First-principles data

bare monoclinic HfO2(001), ordered monolayer of the amine C8H19N (R-NH2 → RNH2*, R = octyl), 3.79 molecules per nm², 1 per cell by rev-vdW-DF2 -> number of gauche bonds in the tails 0 per cell, mean number of bonds to the surface 1 per molecule, bond length from the molecule's N to the surface's Hf 2.34 Å
anatase-type TiO2 with a clean exposed (101) plane, ordered monolayer of the phosphonic acid C11H25O3P (R-PO(OH)2 → RPO3H* + H*, R = undecyl, H* on a surface anion), 5.17 molecules/nm², 2 per cell by rev-vdW-DF2 (remark: protons moved, so the layer isn't quite the equation's product) -> number of gauche bonds in the tails 0 per cell, mean number of bonds to the surface 1 per molecule, mean bond length from the molecule's O to the surface's Ti 2.06 Å
bare Mo(110), ordered monolayer of the alkyne C14H26 (R-C≡CH → RCC* + ½ H2, R = dodecyl), 3.58 molecules per nm², 1 per cell by rev-vdW-DF2 -> number of gauche bonds in the tails 0 per cell, mean number of bonds to the surface 6 per molecule, mean bond length from the molecule's C to the surface's Mo 2.22 Å
(110) face of bare tantalum, ordered monolayer of the phosphonic acid C4H11O3P (R-PO(OH)2 → RPO3H* + ½ H2, R = butyl), 4.35 molecules/nm², 1 per cell by rev-vdW-DF2 -> number of gauche bonds in the tails 0 per cell, mean number of bonds to the surface 2 per molecule, mean bond length from the molecule's O to the surface's Ta 2.13 Å